{"compound": "Li-Mg-In compound Li2MgIn", "space_group": "Fm-3m", "system": "(110) face", "method": "the study of adsorption in BEEF-vdW (on RPBE's structures)", "spread of the adsorption energy of COOH over BEEF-vdW's ensemble [eV]": 0.38, "spread of the adsorption energy of COOH less that of HCOO over BEEF-vdW's ensemble [eV]": 0.16, "spread of the adsorption energy of HCOO over BEEF-vdW's ensemble [eV]": 0.44}
{"compound": "Sr8Sb5I", "space_group": "I-4", "method": "G0W0 with spin-orbit coupling", "calculated band gap [eV]": 2.05}
{"compound": "Ba16Co15RhO48 (barium cobalt rhodium oxide)", "space_group": "P-1", "method": "r2SCAN+U", "remark": "the magnetic order is undecided", "largest atomic moment [μB]": 0.94, "magnetisation [T]": 0.02, "lead of parallel spins over the best other order [meV per magnetic atom]": -2}
{"compound": "HgCdS2 (mercury cadmium sulfide)", "space_group": "P-4m2", "method": "r2SCAN+rVV10", "binding energy of a hydrogen-like donor [meV]": 5.0, "orbital radius of a hydrogen-like donor [Å]": 96.6, "static permittivity that screens a point charge": 14.9}